DFT results

1. Sc2SbS(110) surface (space group Pnma, #62): r2SCAN+rVV10 surface energy σ 1.15 J/m²
2. Rb2Ba6Sb5HO(101) surface (space group I4/mcm, #140): r2SCAN (remark: may be polar) surface energy σ 0.48 J/m²
3. Ga16Al15BAs32(110) surface (space group I-42m, #121): r2SCAN surface energy σ 0.78 J/m²
4. Ti8C4O3(001) surface (space group C2/m, #12): r2SCAN surface energy σ 1.75 J/m²
5. Mg15RuSi16O48 (space group Cm), (11-1) surface: r2SCAN surface energy σ 1.09 J/m²
6. Cs12RhIr3F28(010) surface (space group Immm, #71): r2SCAN surface energy σ 0.20 J/m²
7. Sn15CH64(100) surface (space group P1, #1): r2SCAN+rVV10 surface energy σ 0.09 J/m²
8. NiRhAs(110) surface (space group Pnma, #62), without spin polarization: r2SCAN surface energy σ 1.41 J/m²
9. Zr2PtSi2(112) surface (space group C2/m, #12): r2SCAN surface energy σ 1.86 J/m²
10. Hf4Cd2N (space group Fd-3m), (210) surface: r2SCAN+rVV10 surface energy σ 1.92 J/m²
11. Ta4ZnB (space group P4/nbm), (211) surface: r2SCAN surface energy σ 2.83 J/m²
12. Mg2Au (space group Pnma), (100) surface: r2SCAN surface energy σ 0.94 J/m²
13. MgZnSn (space group P63mc), (10-11) surface: r2SCAN surface energy σ 0.71 J/m²
14. AlGe(001) surface (space group P-1, #2): r2SCAN (remark: perhaps lowered by a distortion) surface energy σ 0.41 J/m²
15. Sc2Cu17(10-14) surface (space group R-3m, #166): r2SCAN surface energy σ 1.64 J/m²
16. Hg27NS26(311) surface (space group F-43m, #216): r2SCAN surface energy σ 0.35 J/m²
17. Sc3Cu2Ga (space group P-3m1), (10-10) surface: r2SCAN+rVV10 surface energy σ 1.73 J/m²
18. SiTeS(101) surface (space group C2/m, #12): r2SCAN surface energy σ 0.02 J/m²
19. cadmium carbodiimide(210) surface (space group I-42d, #122): r2SCAN+rVV10 (remark: perhaps lowered by a distortion) surface energy σ 0.58 J/m²
20. Ca5Sn2(112) surface (space group Cccm, #66): r2SCAN surface energy σ 0.63 J/m²
21. Cd3IrO6(21-34) surface (space group R-3, #148): r2SCAN surface energy σ 0.99 J/m²
22. Li3Nd2(BO3)3(100) surface (space group P21/c, #14): r2SCAN surface energy σ 0.89 J/m²
23. CuAuInAlSe4 (space group I-4), (121) surface: r2SCAN+rVV10 surface energy σ 0.50 J/m²
24. Mg2ZnP2(10-12) surface (space group P3m1, #156): r2SCAN+rVV10 surface energy σ 0.88 J/m²